Calculated properties

We ran HSE06 on Cu2 Ge1 S1 Se2 [Cmc21] and found that its lowest photon energy hν with α ≥ 10 μm⁻¹ is 1.667 eV, its optical reflectance for 589 nm light is 31.06 %, its n(589 nm) is 3.090, its imaginary refractive index (589 nm) is 1.096, its n(193 nm) is 2.163 and its imaginary refractive index (193 nm) is 1.363.
We ran PBEsol on Mg1 O2 Zn1 [C2/m] (under an applied pressure of 16 GPa) (remark: doubtful: the pseudopotential, basis or grid may have caused an error) and found that its me* is 0.30 m_e.